Simulation summary

We ran r²SCAN on beta-Ag2Se and found that its compression modulus is 65 GPa.
When a (010)-oriented surface of Nb35ReN18 (No. 8) is calculated with r²SCAN, the γ_surf is 2.8 J/m^2.
We ran r²SCAN+rVV10 on CsLiTe (P4/nmm) and found that its Wulff-averaged surface energy is 0.27 J/m^2, its fraction of the Wulff shape covered by the predominant {hkl} family is 42 %, its flatness of the equilibrium crystal shape is 1.83, its elongation of the Wulff polyhedron is 1, its sphericity of the equilibrium crystal shape is 0.87 and its formation energy at a particle size of 5 nm is -1.190 eV per atom.
We ran HSE06 on ordered Sr0.5Ca0.5O2 (No. 5) and found that its calculated smallest direct gap is 5.67 eV.
When CdGeN2 (No. 33) is calculated with HSE06, the volume per atom is 13 A^3/atom.
When BaLaAlTiO6 (No. 99) is calculated with HSE06, the calculated smallest direct gap is 3.32 eV and the calculated band gap with SOC is 3.20 eV.
When La7Ni8ScO16(O2)8 (P1) is calculated with r²SCAN+U, the volume per atom is 13 A^3/atom.
When Mg10Mn3O16 (No. 12) is calculated with r²SCAN+U, the volume per atom is 10 A^3/atom.